Computed values

r²SCAN (on a learned potential's structures, which DFT didn't relax again where its forces were small, with any size correction from that potential's own relaxations) predicts that α-magnesium orthosilicate (ion: Mg, by: vacancy, directions: 1) (remark: here with no correction for the supercell's size) has a migration barrier for Mg by vacancies along the easiest path of 0.92 eV.